First-principles data

r2SCAN+rVV10 gives the reaction MoOCl4 → MoOCl3* + Cl* (opening one of the surface's Si-Ge bonds) on Si0.5Ge0.5(100) surface with each dimer's Si bearing OH and its Ge bearing H, on alternate sides of the dimer row (1.22 nm² cell) (remark: one random arrangement of the alloy; the saddle covers only part of the step; the saddle may be that of another motion) a Mo-Ge distance at the transition state (a bond that the reaction forms) of 3.79 Å, a Cl-Si distance at the transition state (a bond that the reaction forms) of 2.32 Å, a Mo-Cl distance at the transition state (a bond that the reaction breaks) of 2.53 Å, a Ge-Si distance at the transition state (a bond that the reaction breaks) of 3.78 Å and a lower bound on the transition state's imaginary frequency of 63 cm-1.